Simulation summary

As2Se3 (P-3m1) by r2SCAN+rVV10 shifted to the HSE06 gap → refractive index extrapolated to infinite wavelength 5.16, electronic part of the relative permittivity (εel) 26.6, refractive index at 589 nm 6.91, Δn(λ → ∞) 0.656, optical birefringence at 589 nm 0.697, direct absorption onset at α = 1 μm⁻¹ 1.05 eV [experiment: As2Se3 (amorphous): refractive index 2.7728 (at 12000 nm); As2Se3 (phase not stated): electronic permittivity 8.8 (along c, 300 K)]
Y5Co3 (I4/mcm) by r²SCAN → theoretical band gap 0.00 eV
Tl2LaP2S7 (C2/m) by r2SCAN+rVV10 shifted to the HSE06 gap → n (λ = 589 nm, E at 15° to a) 2.45, b-axis refractive index at 589 nm 2.57, n(589 nm) at 33° from c 2.60
Tb2Cr2C3 (C2/m) by r²SCAN → elastic stiffness C46 19.0 GPa
NpFeCoP2 (I-4m2) by r²SCAN → Np 6d PDOS at EF (states/eV/Np atom) 0.25, Np 5f PDOS at EF (states/eV/Np atom) 0.43, Fe 3d PDOS at EF (states/eV/Fe atom) 0.41, Co 3d PDOS at EF (states/eV/Co atom) 0.24, P 3p PDOS at EF (states/eV/P atom) 0.11
LuPd2Si (Pnma) by r²SCAN → B0 145 GPa
TiTaN2 (P4/mmm) by r²SCAN → average Bader volume per Ti atom 8.1 Å^3, average Bader volume per Ta atom 10.6 Å^3, average Bader volume per N atom 10.9 Å^3
Mg4PdAg5 (C2/m) by r²SCAN → nearest-neighbour bond length d(Mg–Pd) 2.73 Å, nearest-neighbour bond length d(Mg–Ag) 2.75 Å, nearest-neighbour bond length d(Pd–Ag) 2.85 Å